{"compound": "beta-gallium(III) oxide", "space_group": "#12", "system": "Ca-F pair (Ca_Ga–F_O), charge +1, spin 1/2, on the O site with 3 Ga at a mean 1.91 Å and the Ga site with 6 O at a mean 2.00 Å, about C1 symmetry, nucleus: O with 3 Ga at 1.84 to 1.97 Å, 2.79 Å from the atom with the most spin", "method": "r2SCAN on HSE06 geometries", "remark": "in a test radical the isotropic part was over 25% off the all-electron value", "isotropic ¹⁷O hyperfine coupling a [MHz]": -19.2, "axial ¹⁷O hyperfine coupling b (A∥ = a + 2b) [MHz]": -17.2}
{"compound": "pristine TiN (100) facet", "system": "C atom (in C4H12NSi; bonded to 3 H and C; one of 2 alike) of the adsorbed product of the step SiH2(NEt2)2 → SiH2(NEt2)* + NEt2*, coverage 0.86 per nm²", "method": "r2SCAN ΔSCF on r2SCAN+rVV10 geometries", "remark": "its lab check passed, but had no case like this; the program warned about the relaxation's electronic state; the product may have lower forms; the hole is probably overscreened in this small cell", "core-level C 1s binding energy (from the Fermi level, calibrated to one measured line) [eV]": 286.26}
{"compound": "a-InGaZnO (In:Ga:Zn = 1:3:6)", "system": "O atom (neighbours Ga at 1.87 Å (which has 4 O), Ga at 1.88 Å (4 O), Zn at 2.00 Å (4 O); 3.69 Å from the defect) at interstitial H (charge -1; as H on metal; nearest metals Zn at 1.7 Å, Ga at 1.9 Å, Ga at 2.8 Å, In at 2.8 Å and Zn at 2.9 Å)", "method": "HSE06 ΔSCF on r2SCAN geometries", "remark": "not checked against measurements; a learned potential made the glass; usually not the lowest form at this charge; without the cell's charged background, about 0.2 eV higher per unit of positive charge", "core-level O 1s binding-energy shift (relative to its element's mean in the defect-free film) [eV]": -0.16}
{"compound": "gas-phase reaction W(NH2)2Br3 + NH3 → W(NH2)3Br2 + HBr", "method": "transition-state theory with Eckart tunneling on ωB97M-V//ωB97X-D3(BJ)", "remark": "this method missed its lab check on rates; strong spin-orbit coupling is left out", "log10 of the rate constant in cm³ molecule⁻¹ s⁻¹ (100 °C, high-pressure limit)": -15.0, "log10 of the rate constant in cm³ molecule⁻¹ s⁻¹ (200 °C, high-pressure limit)": -14.7, "log10 of the rate constant in cm³ molecule⁻¹ s⁻¹ (300 °C, high-pressure limit)": -14.4, "log10 of the rate constant in cm³ molecule⁻¹ s⁻¹ (400 °C, high-pressure limit)": -14.3}
{"compound": "C-doped Σ13 (431)[-111] symmetric tilt grain boundary of bcc W", "system": "0.98 solute atoms per nm²", "method": "RPBE", "remark": "the same calculation in r2SCAN missed its lab check", "segregation energy from its most stable site in bulk W (negative if bound) (most stable site) [eV]": -2.08}
{"compound": "wurtzite CdSe", "space_group": "P63mc", "system": "interstitial Pd", "method": "DD-RSH-CAM", "distance from the Pd atom to its nearest neighbour, Se (charge +2) [Å]": 2.75, "distance from the Pd atom to its nearest neighbour, Se (charge +1) [Å]": 2.51, "distance from the Pd atom to its nearest neighbour, Se (charge 0) [Å]": 2.58}
{"compound": "iridium (Ir)", "space_group": "#225", "system": "Ru-O pair (Ru on Ir's site and O off-centre on a vacant Ir site), 108-site supercell, 4.30 Å apart, on lattice sites 4.72 Å apart, sharing 1 host neighbour, O beside 3 Ir", "method": "RPBE on rescaled r2SCAN geometries", "remark": "the same calculation in r2SCAN missed its lab check on indium's pairs in Cu and Ag; may include binding to the vacancy beside O", "binding energy (positive if they attract) [eV]": 0.022}
{"compound": "wurtzite gallium(III) nitride", "system": "substitutional Os on the Ga site (Os_Ga), charge +3, spin 1, about C3v symmetry, nucleus: Ga with 4 N at 1.94 to 1.96 Å, 4.55 Å from the atom with the most spin, mean of 3 alike", "method": "PBEsol on HSE06 geometries", "remark": "the isotropic part lacks core polarization", "isotropic ⁶⁹Ga hyperfine coupling a [MHz]": -1.51, "axial ⁶⁹Ga hyperfine coupling b (A∥ = a + 2b) [MHz]": -0.18}